| crystal | space group | case | theory | result |
|---|---|---|---|---|
| TaMo4 | I4/m, No. 87 | +3.6% equibiaxial strain in (001), other strain components zero | DFT (r2SCAN) | lowest optical phonon at the zone centre (negative if imaginary) 136.4 cm⁻¹ |
| BaAu2SnTe4 | I222 | - | MACE-MPA-0 (machine-learned potential) | shear modulus (Hill average) 6.92 GPa; Young's modulus (Hill average) 18.59 GPa; Poisson's ratio (Hill average) 0.343; longitudinal speed of sound in a polycrystal 2.098 km/s; transverse speed of sound in a polycrystal 1.027 km/s; elastic Debye temperature 103.3 K |